Computed values

## Mg3S2Se (100) surface in Immm, orthorhombic, 7.4 Å slab
HSE06 results
electron affinity: 3.19 eV